Computed values

| Compound | Space group | System | Method | Surface energy [J/m^2] |
|---|---|---|---|---|
| Ir3Rh(100) surface | I4/mmm, no. 139 | 5.7 Å film | r2SCAN | 3.03 |